DFT results

C2/m As2Te3(001) on Cmc21 SrBi2Ta2O9(100) / r2SCAN+rVV10 / W_sep 0.34 J/m^2 / minimum interfacial distance 1.91 Å / interface dipole potential step ΔV -0.70 eV
TiAl(110) [P4/mmm]/SrBi2Ta2O9(100) [Cmc21] interface / r2SCAN+rVV10 (remark: this method failed a lab check: work of separation) / W_sep 3.28 J/m^2
BaTi2O5(10-1) [C2]/AlGaAs2(100) [P-4m2] [zincblende (110)] interface / r2SCAN+rVV10 / W_sep 1.33 J/m^2 / minimum interfacial distance 1.81 Å / interface dipole potential step ΔV -0.91 eV
P21/m HfS3(001) on R-3m Bi2Te2Se(0001) / r2SCAN+rVV10 / W_sep 0.29 J/m^2 / minimum interfacial distance 3.73 Å / interface dipole potential step ΔV -0.07 eV
TaSe3(001) [P21/m]/TiSe(10-10) [P63/mmc] interface / r2SCAN+rVV10 / W_sep 0.70 J/m^2 / minimum interfacial distance 2.69 Å / CPD 1.61 eV
Pnma Zr3N4(100) on Pmn21 Ag3AsS4(110) / r2SCAN+rVV10 / W_sep 1.25 J/m^2 / minimum interfacial distance 1.68 Å / interface dipole potential step ΔV -1.18 eV
HoTe(100) [Fm-3m]/Sr3Ti2O7(001) [I4/mmm] interface / r2SCAN+rVV10 (remark: this method failed a lab check: work of separation) / W_sep 0.81 J/m^2
V(110) [Im-3m]/TaSb2(001) [C2/m] interface / r2SCAN+rVV10 / W_sep 4.03 J/m^2 / minimum interfacial distance 2.48 Å / CPD 1.22 eV